Formula & System & Functional & Remark & Result \\
\hline
pristine (100) facet of Cu & ordered monolayer of the carboxylic acid C7H6O2 (R-COOH → RCOO* + ½ H2, R = phenyl), areal density 3.94 nm⁻², 2-molecule supercell & r2SCAN+rVV10 on rev-vdW-DF2 geometries & not checked against measurements & monolayer formation energy per molecule from the uncoated substrate and the vapor (negative values favorable) -1.56 eV; φ (uncoated substrate) 4.69 eV \\
pristine (0001) facet of Ru & ordered monolayer of the phosphonic acid C12H24F3O3P (R-PO(OH)2 → RPO3H* + ½ H2, R = 12,12,12-trifluorododecyl), areal density 3.97 nm⁻², 1-molecule supercell & optB88-vdW on rev-vdW-DF2 geometries & not checked against measurements & monolayer formation energy per molecule from the uncoated substrate and the vapor (negative values favorable) -3.53 eV \\
hydroxylated α-Al2O3(0001), with 15.3 bridging OH per nm² & ordered monolayer of the aminosilane C6H17NSi (O-H* + R-SiMe2(NMe2) → O-SiMe2R* + HNMe2, R = ethyl), 3.41 molecules per nm², 2 per cell & optB88-vdW on rev-vdW-DF2 geometries & not checked against measurements & monolayer formation energy per molecule from the uncoated substrate and the vapor (negative values favorable) 0.06 eV \\
($\bar{1}$11) face of bare monoclinic ZrO$_2$ & ordered monolayer of the phosphonic acid C10H6F17O3P (R-PO(OH)2 → RPO3H* + H*, R = 1H,1H,2H,2H-perfluorodecyl, H* on a surface anion), areal density 3.38 nm⁻², 3-molecule supercell & rev-vdW-DF2 & not checked against measurements; protons moved, so the layer isn't quite the equation's product & monolayer formation energy per molecule from the uncoated substrate and the vapor (negative values favorable) -3.53 eV; reaction energy per unit area relative to the uncoated surface and gas-phase molecules (negative = favorable) -11.9 eV/nm² \\
pristine Cu$_2$O(111) & ordered monolayer of the amine C12H27N (R-NH2 → RNH2*, R = dodecyl), areal density 4.84 nm⁻², 3-molecule supercell & r2SCAN+rVV10 on rev-vdW-DF2 geometries & not checked against measurements; a non-stoichiometric surface may be more stable; not every molecule is bonded to the surface; includes a rearrangement of the surface & monolayer formation energy per molecule from the uncoated substrate and the vapor (negative values favorable) -2.32 eV \\
($\bar{1}$11) face of bare monoclinic HfO$_2$ & ordered monolayer of the carboxylic acid C5H10O2 (R-COOH → RCOO* + H*, R = butyl, H* on a surface anion), areal density 4.58 nm⁻², 2-molecule supercell & r2SCAN+rVV10 on rev-vdW-DF2 geometries & not checked against measurements & monolayer formation energy per molecule from the uncoated substrate and the vapor (negative values favorable) -2.51 eV \\
pristine (110) facet of W & ordered monolayer of the phosphonic acid C8H19O3P (R-PO(OH)2 → RPO3* + H2, R = octyl), areal density 3.54 nm⁻², 1-molecule supercell & optB88-vdW on rev-vdW-DF2 geometries & not checked against measurements & monolayer formation energy per molecule from the uncoated substrate and the vapor (negative values favorable) -4.27 eV \\
α-cristobalite SiO$_2$(101) (4.9 single silanols/nm²) & ordered monolayer of the silanetriol C11H26O4Si (O-H* + R-Si(OH)3 → O-Si(OH)2R* + H2O, R = 11-hydroxyundecyl), areal density 4.9 nm⁻², 2-molecule supercell & BEEF-vdW on rev-vdW-DF2 geometries & not checked against measurements; the silanes aren't cross-linked & monolayer formation energy per molecule from the uncoated substrate and the vapor (negative values favorable) -1.28 eV \\
pristine TiN(100) & ordered monolayer of the phosphonic acid C6H7O3P (R-PO(OH)2 → RPO3* + H2, R = phenyl), areal density 3.2 nm⁻², 2-molecule supercell & BEEF-vdW on rev-vdW-DF2 geometries & not checked against measurements & monolayer formation energy per molecule from the uncoated substrate and the vapor (negative values favorable) -3.06 eV; φ (uncoated substrate) 3.14 eV \\
bare wurtzite ZnO(10-10) & ordered monolayer of the thiol C18H38S (R-SH → RS* + H*, R = octadecyl, H* on a surface anion), 2.98 molecules per nm², 1 per cell & BEEF-vdW on rev-vdW-DF2 geometries & not checked against measurements & monolayer formation energy per molecule from the uncoated substrate and the vapor (negative values favorable) -2.75 eV \\
bare Mo(110) & ordered monolayer of the carboxylic acid C9H18O2 (R-COOH → RCOO* + ½ H2, R = octyl), 4.77 molecules per nm², 1 per cell & rev-vdW-DF2 & not checked against measurements; a carboxylate has bent over, and binds through its carbon too & monolayer formation energy per molecule from the uncoated substrate and the vapor (negative values favorable) -2.90 eV; reaction energy per unit area relative to the uncoated surface and gas-phase molecules (negative = favorable) -13.8 eV/nm² \\
pristine (111) facet of Ir & ordered monolayer of the thiol C8H18S (R-SH → RS* + ½ H2, R = octyl), areal density 4.49 nm⁻², 2-molecule supercell & rev-vdW-DF2 & not checked against measurements; a thicker slab probably binds a little more strongly & monolayer formation energy per molecule from the uncoated substrate and the vapor (negative values favorable) -2.35 eV; reaction energy per unit area relative to the uncoated surface and gas-phase molecules (negative = favorable) -10.5 eV/nm² \\